DFT results

According to r2SCAN, an O atom (bonded to 3 Ga; 2.71 Å from the defect) at interstitial H (charge -1; as a hydroxyl; nearest metals Zn at 2.5 Å, Zn at 2.6 Å, Zn at 2.7 Å, Ga at 2.8 Å and Ga at 2.8 Å) in non-crystalline In–Ga–Zn oxide with [In]:[Ga]:[Zn] = 1:3:6 (remark: not checked against measurements; a learned potential made the glass; metals trap two of the electrons, and in HSE06 such forms are almost never as stable as charge +1; without the cell's charged background, about 0.2 eV higher per unit of positive charge; with the core hole its sign may differ) has an initial-state O 1s binding-energy shift (relative to its element's mean in the defect-free film) of 0.64 eV and an initial-state O 1s binding-energy shift (relative to the same atom without the defect) of -0.07 eV.